Ge–O bond cleavage in Ge(OH)3-OSiH3, a cluster model of oxidized SiGe, via acidic hydrolysis with H3O⁺ in aqueous solution, 6 further explicit waters, etchant at 1 mol/L, associative path by B3LYP-D4/C-PCM (remark: this method missed its lab check; probably too high, as the hydronium must stay beside the bond) => Gibbs energy rise at 25 °C (between the two points that set ωB97M-V's barrier) 47.3 kJ/mol
cleavage of the Si–Si bond in the Si cluster model Si(SiH3)2(OH)-SiH3 by NH3 in water, 3 further explicit waters, etchant at 1 mol/L, associative path by B3LYP-D4/C-PCM (remark: this method missed its lab check; rough, as its top isn't a saddle) => Gibbs energy rise at 25 °C (between the two points that set ωB97M-V's barrier) 123.2 kJ/mol
aqueous-phase scission of the aluminum–phosphorus bond in AlCl2(H2O)-PH2 (a molecular model for AlP) by HBr, 3 further explicit waters, etchant at 1 mol/L, its parts already together, a path on which the metal first binds the new group by B3LYP-D4/C-PCM (remark: this method missed its lab check; the metal has fewer neighbors than in many solids, so may react far more easily than its film; the metal may hold too few waters; ωB97M-V's barriers on metals are below measured ones) => Gibbs energy rise at 25 °C (between the two points that set ωB97M-V's barrier) 41.6 kJ/mol
the aqueous cleavage of the Si-O bond of Si(OSiH3)(OH)F-OSiH3 (a cluster model of SiO2) by HO2⁻ (keeping its O-O bond), 3 further explicit waters, etchant at 1 mol/L, associative path by B3LYP-D4/C-PCM (remark: this method missed its lab check) => Gibbs energy rise at 25 °C (between the two points that set ωB97M-V's barrier) 74.5 kJ/mol
HF2⁻-induced splitting of Si(OSiH3)F2-OSiH3 (SiO2 model cluster) at its Si–O bond under aqueous conditions, 6 further explicit waters, etchant at 1 mol/L, associative path by B3LYP-D4/C-PCM (remark: this method missed its lab check) => Gibbs energy rise at 25 °C (between the two points that set ωB97M-V's barrier) 44.1 kJ/mol
cleavage by OH⁻ with N(CH3)4⁺ of the Si–O bond of Si(NH2)(OH)2–OSiH3, a silicon oxynitride cluster, in aqueous medium, 3 further explicit waters, etchant at 1 mol/L, its parts already together, associative path by B3LYP-D4/C-PCM (remark: this method missed its lab check) => Gibbs energy rise at 25 °C (between the two points that set ωB97M-V's barrier) 65.2 kJ/mol
NH4⁺-assisted cleavage by F⁻ of the Ge–Si bond in a Ge(OH)3-SiH3 cluster representing SiGe in water, 3 further explicit waters, etchant at 1 mol/L, its parts already together, associative path by B3LYP-D4/C-PCM (remark: this method missed its lab check; ωB97M-V's barriers for Ge and SiGe are far above those from measured etch rates) => Gibbs energy rise at 25 °C (between the two points that set ωB97M-V's barrier) 174.2 kJ/mol
Si-O scission by HOAc (aqueous, SiO2 modeled as the cluster SiF3-OSi(OH)3), 3 further explicit waters, etchant at 1 mol/L, associative path by B3LYP-D4/C-PCM (remark: this method missed its lab check) => Gibbs energy rise at 25 °C (between the two points that set ωB97M-V's barrier) 50.3 kJ/mol
wet chemical oxidation of the Si-Ge bond in SiGe (cluster model SiH(GeH3)(OH)-GeH3) by ClO⁻ in water, 3 further explicit waters, etchant at 1 mol/L, one-step oxidation by B3LYP-D4/C-PCM (remark: this method missed its lab check; only the oxidant's O transfer was searched, and its Cl transfer may be much faster; ωB97M-V's barriers for Ge and SiGe are far above those from measured etch rates) => Gibbs energy rise at 25 °C (between the two points that set ωB97M-V's barrier) 49.8 kJ/mol
the aqueous cleavage of the Si-N bond of Si(CH3)2(NH2)-NHSiH3 (a cluster model of SiCN) by H2PO4⁻, 3 further explicit waters, etchant at 1 mol/L, associative path by B3LYP-D4/C-PCM (remark: this method missed its lab check; ωB97M-V's Si-N barriers are far below those from measured etch rates) => Gibbs energy rise at 25 °C (between the two points that set ωB97M-V's barrier) 41.7 kJ/mol
acid hydrolysis of the Si–N bond in the SiBN cluster model SiF3-NHBH2 by aqueous H3O⁺, 3 further explicit waters, etchant at 1 mol/L, associative path by B3LYP-D4/C-PCM (remark: this method missed its lab check; probably too high, as the hydronium must stay beside the bond; ωB97M-V's Si-N barriers are far below those from measured etch rates) => Gibbs energy rise at 25 °C (between the two points that set ωB97M-V's barrier) 92.8 kJ/mol
HF2⁻-induced splitting of Si(OH)3-OSi(OH)F2 (SiO2 model cluster) at its Si–O bond under aqueous conditions, 3 further explicit waters, etchant at 1 mol/L, associative path by B3LYP-D4/C-PCM (remark: this method missed its lab check) => Gibbs energy rise at 25 °C (between the two points that set ωB97M-V's barrier) 53.2 kJ/mol
H3PO4-assisted hydrolysis of the Si–Ge bond in the SiGe cluster model SiH(GeH3)(OH)-GeH3 in aqueous solution, 3 further explicit waters, etchant at 1 mol/L, direct path with no adduct by B3LYP-D4/C-PCM (remark: this method missed its lab check; ωB97M-V's barriers for Ge and SiGe are far above those from measured etch rates) => Gibbs energy rise at 25 °C (between the two points that set ωB97M-V's barrier) 101.2 kJ/mol
aqueous cleavage of the Si-Ge bond of Si(OH)2-Ge on an edge of a ten-atom cage cut from silicon and capped with H, as on a (100) face, with Si elsewhere (a cluster model of SiGe) by F⁻, 3 further explicit waters, etchant at 1 mol/L, associative path by B3LYP-D4/C-PCM (remark: this method missed its lab check; ωB97M-V's barriers for Ge and SiGe are far above those from measured etch rates) => Gibbs energy rise at 25 °C (between the two points that set ωB97M-V's barrier) 50.7 kJ/mol
the aqueous cleavage of the W-O bond of WO2(OH)-OWO2OH (a cluster model of WO3) by NH2OH (by its O), 3 further explicit waters, etchant at 1 mol/L, a path on which the metal first binds the new group by B3LYP-D4/C-PCM (remark: this method missed its lab check; the metal has fewer neighbors than in many solids, so may react far more easily than its film; the metal may hold too few waters; ωB97M-V's barriers on metals are below measured ones; forms with a further bridge, which can be much lower, were left out) => Gibbs energy rise at 25 °C (between the two points that set ωB97M-V's barrier) 41.8 kJ/mol
the aqueous oxidation of the Si-C bond of SiF3-CH2SiH3 (a cluster model of SiC or SiCO) by HO2⁻, 3 further explicit waters, etchant at 1 mol/L, multistep oxidation by B3LYP-D4/C-PCM (remark: this method missed its lab check) => Gibbs energy rise at 25 °C (between the two points that set ωB97M-V's barrier) 116.1 kJ/mol